Computed values

When the initial uptake of HfCl4 after the inhibitor butylphosphonic acid (100 Pa; a full layer wherever it stays) on clean Mo(110) compared with amorphous SiO2 with an OH density of 4.1 nm⁻² (precursor partial pressure 10 Pa) is calculated with transition-state theory on optB88-vdW//r2SCAN+rVV10 (no better than guessing on published processes) (remark: r2SCAN+rVV10 missed its lab check on sticking probabilities; first steps on ideal surfaces, not a film's selectivity; one patch of a glass that a learned potential made; the slab has a lower form; this approach missed its lab check on selectivity; uptake on Mo(110) is rough; uptake on SiO2 may be too high), the lg of the substrate-to-substrate uptake rate ratio, Mo(110) divided by SiO2, T = 150 °C is -16.8 and the lg of the substrate-to-substrate uptake rate ratio, Mo(110) divided by SiO2, T = 250 °C is -14.5.